Calculated properties

With r²SCAN, we obtain for Ni2MnS3 (R-3c) a magnetization M of 0.00 μB/atom.
Calculations on MgZr2N3 (C2/m) with r²SCAN yield a magnetization M of 0.00 μB/atom.